rev-vdW-DF2 gives one Ge atom in Mo(110) (substitutional site, top surface layer) a vertical position of Ge above the clean surface's outermost atoms of 0.22 Å, a Ge off-centering distance of 0.22 Å, a nearest-neighbor Ge–Mo distance of 2.77 Å, a q$_{Bader}$(Ge) of -0.48 e and a max. host atom displacement of 0.05 Å.
rev-vdW-DF2 predicts that Si-terminated tetragonal WSi$_2$(112) with one W atom 5.1 Å below the surface replaced by Ge has a vertical position of Ge above the clean surface's outermost atoms of -4.91 Å, a Ge off-centering distance of 0.23 Å, a nearest-neighbor Ge–Si distance of 2.62 Å, a nearest-neighbor Ge–W distance of 3.04 Å, a q$_{Bader}$(Ge) of -0.02 e and a max. host atom displacement of 0.25 Å.
rev-vdW-DF2 predicts that Ge substituting for one Cu atom at a depth of 3.5 Å in Al-terminated θ-CuAl$_2$(001) has a vertical position of Ge above the clean surface's outermost atoms of -3.33 Å, a Ge off-centering distance of 0.13 Å, a nearest-neighbor Ge–Cu distance of 2.49 Å, a nearest-neighbor Ge–Al distance of 2.67 Å, a q$_{Bader}$(Ge) of -1.64 e and a max. host atom displacement of 0.25 Å.
rev-vdW-DF2 predicts that substitutional Ge at the Zr site 1.1 Å below the Si-terminated ZrSi$_2$(021) surface (axes c < a < b, Ge relaxes off the site) (remark: metastable, as a structure with a displaced host atom lies lower) has a vertical position of Ge above the clean surface's outermost atoms of -0.16 Å, a Ge off-centering distance of 1.21 Å, a nearest-neighbor Ge–Si distance of 2.46 Å, a q$_{Bader}$(Ge) of -0.07 e and a max. host atom displacement of 0.75 Å.
rev-vdW-DF2 predicts that Ge in place of one Ru atom in the top plane of the Al/Ru-terminated RuAl(110) surface has a vertical position of Ge above the clean surface's outermost atoms of 0.15 Å, a Ge off-centering distance of 0.17 Å, a nearest-neighbor Ge–Al distance of 2.70 Å, a nearest-neighbor Ge–Ru distance of 2.86 Å, a q$_{Bader}$(Ge) of -0.73 e and a max. host atom displacement of 0.16 Å.
rev-vdW-DF2 predicts that Ge in place of one Si atom 0.4 Å below the Si-terminated TaSi2(10-12) surface has a vertical position of Ge above the clean surface's outermost atoms of -0.20 Å, a Ge off-centering distance of 0.17 Å, a nearest-neighbor Ge–Si distance of 2.56 Å, a nearest-neighbor Ge–Ta distance of 2.76 Å, a q$_{Bader}$(Ge) of -0.35 e and a max. host atom displacement of 0.02 Å.
rev-vdW-DF2 predicts that Ge in place of one Al atom in the top plane of the Al-terminated γ-TiAl(110) surface (indices of the four-atom cell) has a vertical position of Ge above the clean surface's outermost atoms of -0.16 Å, a Ge off-centering distance of 0.16 Å, a nearest-neighbor Ge–Al distance of 2.63 Å, a nearest-neighbor Ge–Ti distance of 2.71 Å, a q$_{Bader}$(Ge) of -1.37 e and a max. host atom displacement of 0.05 Å.
rev-vdW-DF2 predicts that Al/Rh-terminated RhAl(110) with one Rh atom 0.2 Å below the surface replaced by Ge has a vertical position of Ge above the clean surface's outermost atoms of 0.21 Å, a Ge off-centering distance of 0.40 Å, a nearest-neighbor Ge–Al distance of 2.72 Å, a nearest-neighbor Ge–Rh distance of 2.83 Å, a q$_{Bader}$(Ge) of -0.60 e and a max. host atom displacement of 0.19 Å.
rev-vdW-DF2 predicts that Ge-substituted NbSi$_2$(10$\bar{1}$2) (Si-terminated, one Si → Ge, site depth 1.9 Å) has a vertical position of Ge above the clean surface's outermost atoms of -1.87 Å, a Ge off-centering distance of 0.03 Å, a nearest-neighbor Ge–Si distance of 2.53 Å, a nearest-neighbor Ge–Nb distance of 2.59 Å, a q$_{Bader}$(Ge) of -0.50 e and a max. host atom displacement of 0.12 Å.
rev-vdW-DF2 predicts that Ge-substituted CoSi$_2$(111) (Si-terminated, one Si → Ge, site depth 1.5 Å) has a vertical position of Ge above the clean surface's outermost atoms of -1.45 Å, a Ge off-centering distance of 0.01 Å, a nearest-neighbor Ge–Co distance of 2.35 Å, a nearest-neighbor Ge–Si distance of 2.68 Å, a q$_{Bader}$(Ge) of 0.21 e and a max. host atom displacement of 0.06 Å.
rev-vdW-DF2 predicts that Ge in place of one Si atom 4.4 Å below the Co/Si-terminated CoSi(100) surface has a vertical position of Ge above the clean surface's outermost atoms of -4.38 Å, a Ge off-centering distance of 0.01 Å, a nearest-neighbor Ge–Co distance of 2.35 Å, a nearest-neighbor Ge–Si distance of 2.75 Å, a q$_{Bader}$(Ge) of 0.20 e and a max. host atom displacement of 0.05 Å.
rev-vdW-DF2 predicts that Ge in place of one Ni atom in the top plane of the ferromagnetic Ni(100) surface has a vertical position of Ge above the clean surface's outermost atoms of 0.16 Å, a Ge off-centering distance of 0.16 Å, a nearest-neighbor Ge–Ni distance of 2.46 Å, a q$_{Bader}$(Ge) of 0.15 e, a change in the slab's magnetic moment of -2.1 μB and a max. host atom displacement of 0.02 Å.
rev-vdW-DF2 predicts that Pd(100) with one Pd atom 1.9 Å below the surface replaced by Ge has a vertical position of Ge above the clean surface's outermost atoms of -1.85 Å, a Ge off-centering distance of 0.08 Å, a nearest-neighbor Ge–Pd distance of 2.67 Å, a q$_{Bader}$(Ge) of 0.61 e and a max. host atom displacement of 0.03 Å.
rev-vdW-DF2 gives substitutional Ge at a lattice site 4.0 Å below the ferromagnetic Co(0001) surface a vertical position of Ge above the clean surface's outermost atoms of -3.95 Å, a Ge off-centering distance of 0.02 Å, a nearest-neighbor Ge–Co distance of 2.49 Å, a q$_{Bader}$(Ge) of 0.04 e, a change in the slab's magnetic moment of -3.0 μB and a max. host atom displacement of 0.06 Å.
rev-vdW-DF2 gives Ir(100) with one Ir atom 1.8 Å below the surface replaced by Ge (remark: the real surface reconstructs, unlike this one; metastable, as the impurity lies over 1 eV lower away from the site) a vertical position of Ge above the clean surface's outermost atoms of -1.83 Å, a Ge off-centering distance of 0.01 Å, a nearest-neighbor Ge–Ir distance of 2.63 Å, a q$_{Bader}$(Ge) of 0.77 e and a max. host atom displacement of 0.04 Å.
rev-vdW-DF2 gives substitutional Ge at the Ni site 1.7 Å below the Ni/Si-terminated NiSi(111) surface (indices refer to a cell with b < a < c) (remark: metastable, as the impurity lies over 1 eV lower away from the site) a vertical position of Ge above the clean surface's outermost atoms of -1.26 Å, a Ge off-centering distance of 0.48 Å, a nearest-neighbor Ge–Si distance of 2.48 Å, a nearest-neighbor Ge–Ni distance of 2.53 Å, a q$_{Bader}$(Ge) of -0.13 e and a max. host atom displacement of 0.58 Å.